{"compound": "hexagonal Hf2Pb", "space_group": "P63/mmc", "method": "r2SCAN meta-GGA", "net magnetization [μ_B/atom]": 0.00}
{"compound": "monoclinic Ta2NbSe2S4", "space_group": "Cm", "method": "r2SCAN+D4", "net magnetization [μ_B/atom]": 0.00}
{"compound": "YCu4In", "space_group": "F-43m", "method": "r2SCAN meta-GGA", "net magnetization [μ_B/atom]": 0.00}
{"compound": "monoclinic Fe2P5O16", "space_group": "P2/c", "method": "r2SCAN meta-GGA", "net magnetization [μ_B/atom]": 0.00}